Task: estimate the transition-state theory on optB88-vdW//r2SCAN+rVV10 result for tetrakis(dimethylamido)hafnium adsorbed on a full inhibitor layer of aniline (bound by aniline → C6H6N* + ½ H2; 2.7 per nm²), less one molecule per cell, on W (110), bare (1.48 nm² cell, gas at 10 Pa) (remark: not checked against measurements; with estimated vibrations).
Answer: log10 of the equilibrium fractional coverage by the intact molecule, ignoring reactions (250 °C) -4.8

Task: estimate the transition-state theory on rev-vdW-DF2//r2SCAN+rVV10 result for MoCl5 adsorbed on a full inhibitor layer of trimethoxy(propyl)silane (bound by Si(nPr)(OMe)3 + H* → SiC5H13O2* + CH4O; 2.5 per nm²) on amorphous HfO2 with 6.7 OH per nm² (1.19 nm² cell, gas at 10 Pa) (remark: not checked against measurements; one patch of a glass that a learned potential made; with estimated vibrations).
Answer: log10 of the equilibrium fractional coverage by the intact molecule, ignoring reactions (400 °C) -9.1

Q: What does optB88-vdW//r2SCAN+rVV10 give for the reaction O-H* + RuCpEt(CO)2 → O-RuEt(CO)2* + CpH (RuCpEt(CO)2 = dicarbonyl(cyclopentadienyl)(ethyl)ruthenium) at a full inhibitor layer of bis(dimethylamino)dimethylsilane (bound by SiMe2(NMe2)2 + H* → SiC4H12N* + C2H7N; 2.1 per nm²) on non-crystalline SiO2 with 4.1 surface OH groups per square nanometer (1.45 nm² cell) (remark: not checked against measurements; an unconfirmed saddle; one patch of a glass that a learned potential made; the slab has a lower form)?
A: The transition-state energy (relative to the separated reactants) is 1.37 eV, the activation barrier (from the adsorbed state) is 2.39 eV and the shift of the transition-state energy by the inhibitor (inhibited less uninhibited surface, each at its best site) is 1.24 eV.

Task: estimate the rev-vdW-DF2//r2SCAN+rVV10 result for the reaction Ta(NtBu)(NMe2)3 → Ta(NtBu)(NMe2)2* + NMe2* (Ta(NtBu)(NMe2)3 = (tert-butylimido)tris(dimethylamido)tantalum) at a full inhibitor layer of (dimethylamino)trimethylsilane (bound by SiMe3(NMe2) → SiC5H14N* + ½ H2; 1.9 per nm²) on Ru (0001), bare (1.57 nm² cell) (remark: not checked against measurements; from a constrained structure, not a true saddle; the inhibitors move aside, over an unknown barrier).
Answer: activation barrier (from the adsorbed state) 2.46 eV

Task: estimate the transition-state theory on r2SCAN+rVV10 result for the reaction Ru(chd)(CO)2* + H2 → Ru(chd)(CO)2(H2) (which leaves the surface) on β-Si3N4(0001) with 6.0 OH and 6.0 NH per nm², carrying the product of Ru(chd)(CO)3 → Ru(chd)(CO)2* + CO (1.50 nm² cell, gas at 10 Pa) (remark: not checked against measurements; the reference surface relaxed to a lower form; the slab has a lower form).
Answer: Arrhenius activation energy of the reaction from the adsorbed state (250 °C) 0.42 eV, log10 of the prefactor of the reaction from the adsorbed state in s⁻¹ (250 °C) 12.3, log10 of the rate constant of the reaction from the adsorbed state in s⁻¹ (250 °C) 8.3, log10 of the reverse rate constant in s⁻¹ (250 °C) 8.2, Arrhenius activation energy of desorption of the gaseous product (250 °C) 0.50 eV and log10 of the prefactor of desorption of the gaseous product in s⁻¹ (250 °C) 17.7

Task: estimate the transition-state theory on r2SCAN+rVV10 result for H2 adsorbed on a full inhibitor layer of benzotriazole (bound by benzotriazole → C6H4N3* + ½ H2; 5.0 per nm²) on bare TiN(100) (1.78 nm² cell, gas at 10 Pa) (remark: this method missed its lab check on layers' densities and losses).
Answer: log10 of the equilibrium fractional coverage by the intact molecule, ignoring reactions (250 °C) -8.9

Q: What does transition-state theory on optB88-vdW//r2SCAN+rVV10 give for the reaction HfCl4 → HfCl3* + Cl* at a full inhibitor layer of butylamine (bound by BuNH2 → C4H10N* + ½ H2; 6.1 per nm²) on Cu (111), bare (1.48 nm² cell, gas at 10 Pa) (remark: not checked against measurements; a product has no bond to the surface, and might desorb; an inhibitor lifts off the surface, over an unknown barrier; from a constrained structure, not a true saddle; includes a rearrangement of the surface; the inhibitors move aside, over an unknown barrier; the top may be a constrained point on the way into the layer; with estimated vibrations)?
A: The log10 of the reverse rate constant in s⁻¹ (250 °C) is -3.5.

Task: estimate the rev-vdW-DF2//r2SCAN+rVV10 result for MoF6 adsorbed on a full inhibitor layer of ethanol (bound by EtOH → C2H5O* + ½ H2; 5.9 per nm²) on bare Mo(110) (1.54 nm² cell) (remark: not checked against measurements; the adsorbed precursor is ionized, so this holds only at about one per cell).
Answer: molecular adsorption energy (negative if bound) -1.98 eV

Task: estimate the r2SCAN+rVV10 result for the reaction C5H4N* + H2 → pyridine + H* at a full inhibitor layer of pyridine (bound by pyridine → C5H4N* + ½ H2; 4.2 per nm²) on bare Pt(111) (1.67 nm² cell) (remark: this method missed its lab check on layers' densities and losses).
Answer: activation barrier (from the adsorbed state) 0.37 eV, transition-state energy (relative to the separated reactants) 0.32 eV, largest barrier from a minimum on the path itself 0.62 eV, reaction energy (from the separated reactants to the adsorbed products) -0.38 eV, reaction energy (from the separated reactants to the separated products) 0.77 eV and reaction energy (from the separated reactants to the separated products, with the surface annealed) 0.66 eV

Task: estimate the HSE06-D3(BJ)//r2SCAN+rVV10 result for H2 adsorbed on amorphous TiO2 with 4.1 OH per nm², carrying the product of O-H* + Mo(MeCp)(CO)2(NO) → O-Mo(CO)2(NO)* + MeCpH (1.46 nm² cell) (remark: not checked against measurements; one patch of a glass that a learned potential made).
Answer: molecular adsorption energy (negative if bound) -0.42 eV

Task: estimate the r2SCAN+rVV10 result for the reaction MoO2Cl* + H2 → MoHOCl(OH)* on wurtzite CoO(0001) with 5.7 bridging OH per nm² (a model of cobalt's native oxide), carrying the product of MoO2Cl2 → MoO2Cl* + Cl* (1.40 nm² cell) (remark: other bonds change too).
Answer: H-O distance at the transition state (a bond that the reaction forms) 1.26 Å, Mo-H distance at the transition state (a bond that the reaction forms) 1.94 Å, H-H distance at the transition state (a bond that the reaction breaks) 1.03 Å and lower bound on the transition state's imaginary frequency 1462 cm-1

Q: What does rev-vdW-DF2//r2SCAN+rVV10 give for the reaction O-H* + GaCl3 → O-GaCl2* + HCl at a full inhibitor layer of aniline (bound by aniline + OH* → C6H6N* + H2O; 4.5 per nm²), less one molecule per cell, on amorphous Al2O3 with 7.2 OH per nm² (1.11 nm² cell) (remark: not checked against measurements; one patch of a glass that a learned potential made; the slab has a lower form)?
A: The transition-state energy (relative to the separated reactants) is -0.13 eV, the activation barrier (from the adsorbed state) is 0.89 eV, the shift of the transition-state energy by the inhibitor (inhibited less uninhibited surface, each at its best site) is 0.53 eV, the reaction energy (from the separated reactants to the adsorbed products) is -0.53 eV and the reaction energy (from the separated reactants to the separated products) is -0.11 eV.